First-principles data

[GGA-PBEsol] Ba2AuS3 (C2/m, No. 12), Au-site Cu, 1/5 substitution: substitutional energy = -0.02 eV
[SevenNet-l3i5 (machine-learned potential)] Ba2HfO4 (I4/mmm, No. 139): V/N = 17.1 Å³/atom
[HSE] Sc3Pd2Zn3 (P-62m, No. 189): calculated band gap = 0.00 eV
[GGA-PBEsol] BaAgSi (P63/mmc) (remark: without LO-TO splitting): top zone-centre optical mode = 261 cm^-1
[r²SCAN] Ba3ZrRu2O9 (P6_3/mmc, No. 194), Ru-site Mn, 1/4 substitution (remark: doubtful: the cells may be in different spin or electronic states, so their differences needn't come from the stated change): density of states within about 0.4 eV of the Fermi energy = 0.252 states/eV per atom
[r2SCAN+SOC] Mg2Rh2Si(1 0 0) surface (P4/mbm, No. 127), slab thickness = 9.1 Å: work function φ = 3.63 eV
[GGA-PBEsol] LaMoO4(0 1 0) surface (C2/c, No. 15), slab thickness = 5.7 Å: largest local magnetic moment (spin contribution) = 0.412 Bohr magnetons
[SevenNet-l3i5 (machine-learned potential)] InGaAlN2P (C2, No. 5): speed of sound (longitudinal, polycrystalline) = 5.670 km s⁻¹, transverse elastic wave velocity in the polycrystal = 2.819 km s⁻¹, elastic-constant Debye temperature TD = 378.1 K
[HSE] ordered Ge0.125Si0.875 (R-3m, No. 166), biaxially strained by +0.8% in the (0001) plane ({111} in cubic notation): density of states within about 0.4 eV of the Fermi energy = 0.382 states/eV per atom
[GGA-PBEsol] TlSbP2S6 (P21), Se substituting for S (site 4 of 6), 1 in 24 (remark: doubtful: the cell isn't fully relaxed): substitutional energy = 0.30 eV
[GGA-PBEsol] Rb2HfF6(11-20) surface (P-3m1, No. 164), slab thickness = 6.1 Å: specific surface energy = 0.25 J/m²
[GGA-PBEsol] Ta2MoMnRu2 (I4mm): B0 = 268 GPa
[r²SCAN] Bi3SeS3 (P2_1/m, No. 11): min. optical phonon freq. at Γ (imag. as negative) = 25.46 cm^-1
[r2SCAN+D3(BJ)-ATM] Ti2Mo2C3 (R-3m, No. 166), neutral C-site vacancy (next to 3 Mo and 3 Ti), simulation box of 28 atoms: density of states within about 0.4 eV of the Fermi energy = 0.387 states/eV per atom
[r2SCAN+rVV10] ScOCl (Pmmn, No. 59), 2D sheet, 3 ML (remark: doubtful): mh* (harmonic average over directions) = 0.776 m_0
[r²SCAN] HfZrMoZn(1 1 0) surface (F-43m, No. 216), slab thickness = 7.0 Å: density of states within about 0.2 eV of the Fermi energy = 1.038 states/eV per atom
[HSE] TaNbMoMn(1 1 0) surface (P4mm, No. 99), slab thickness = 13.2 Å (remark: doubtful: the cells may be in different spin or electronic states, so their differences needn't come from the stated change): density of states within about 0.2 eV of the Fermi energy = 0.614 states/eV per atom
[PBEsol+U] NiWO4 (P21/c), (001) surface, 10.0 Å film: ionization energy = 6.84 eV
[OFR2] MgCd3Se3Te (P3m1): calculated band gap = 0.54 eV
[r²SCAN] ordered AlAs0.5Sb0.5 (Pm, No. 6), Al-site Zn (site 1 of 6), 1/12 substitution: substitutional energy = 0.76 eV
[MACE-MPA-0 (machine-learned potential)] CsKO (C2/m), (001) surface, 6.8 Å film: specific surface energy = 0.18 J/m²
[HSE] NaHf2VF11 (C2/m, No. 12): lattice constant a = 9.178 angstrom, b lattice parameter = 6.795 angstrom, unit cell dimension c = 7.775 angstrom
[r2SCAN+SOC] ScHf2ZrN4 (P2/m, No. 10), neutral Sc-site vacancy, 32-atom host supercell, chemical potentials taken from the elemental phases (remark: doubtful: it includes the strain energy of another functional's geometry): energy of formation = 3.10 eV
[GGA-PBEsol] Mg2Co2Ge (P4/mbm), In substituting for Ge, 25% In: density of states within about 0.4 eV of the Fermi energy = 0.637 states/eV per atom, net magnetic moment of the simulation cell (spin only) = 0.000 Bohr magnetons, largest local magnetic moment (spin contribution) = 0.000 Bohr magnetons